Calculated properties

| crystal | symmetry | case | theory | remark | theoretical photodiode band gap [eV] |
|---|---|---|---|---|---|
| α-Na₂UO₄ | - | - | HSE06, with r2SCAN's spin-orbit correction | - | 3.58 |
| Te2O5 | P21 | - | HSE06, with r2SCAN's spin-orbit correction | - | 3.16 |
| Sr₂Bi₂S₅ | P-3m1, No. 164 | - | HSE06, with r2SCAN's spin-orbit correction | - | 1.19 |
| Ga6Se7 | P21/m | wavelength: 570, thickness: 1500, diameter: 20, bias: 2, gap: HSE06, bands: hse06 | HSE06, with r2SCAN's spin-orbit correction | - | 1.28 |
| PbIn₂S₄ | Pnma, No. 62 | - | HSE06, with r2SCAN's spin-orbit correction | - | 2.03 |
| RbScMo₂O₈ | P-3m1, No. 164 | - | HSE06, with r2SCAN's spin-orbit correction | - | 5.18 |
| CuGa₂AsS₂ | I-4m2, No. 119 | - | HSE06, with r2SCAN's spin-orbit correction | - | 1.20 |
| BaAgBiSe₃ | P2₁/m, No. 11 | - | HSE06, with r2SCAN's spin-orbit correction | - | 0.96 |
| AgCuTiTe₃ | C2/m, No. 12 | - | HSE06, with r2SCAN's spin-orbit correction | - | 0.55 |
| ZrGeTe₄ | Cmc2₁, No. 36 | wavelength: 2000, thickness: 2000, diameter: 20, bias: 3, gap: HSE06, bands: semilocal | HSE06, with r2SCAN's spin-orbit correction | - | 0.65 |
| Ga-jadeite (NaGaSi₂O₆) | - | - | HSE06, with r2SCAN's spin-orbit correction | - | 6.45 |
| Mo2Te3Se | P3m1 | - | HSE06, with r2SCAN's spin-orbit correction | - | 0.97 |
| Mg3MoO6 | R3 | - | HSE06, with r2SCAN's spin-orbit correction | - | 3.83 |
| Cs₂Se₃ | Cmc2₁, No. 36 | wavelength: 670, thickness: 2000, diameter: 20, bias: 3, gap: HSE06, bands: semilocal, shift: 0.5 | HSE06, with r2SCAN's spin-orbit correction and a shift set by hand | with an input set by hand | 2.13 |
| NaBaTeF | P4/nmm | wavelength: 230, thickness: 2000, diameter: 50, bias: 3, gap: HSE06, bands: semilocal | HSE06, with r2SCAN's spin-orbit correction | - | 3.30 |
| AgCd2BO4 | I-42m | wavelength: 355, thickness: 2000, diameter: 50, bias: 3, gap: HSE06, bands: semilocal, electron mobility: 174 | HSE06, with r2SCAN's spin-orbit correction | with an input set by hand | 1.38 |
| wollastonite (CaSiO3) | P-1 | - | HSE06, without spin-orbit coupling | - | 6.66 |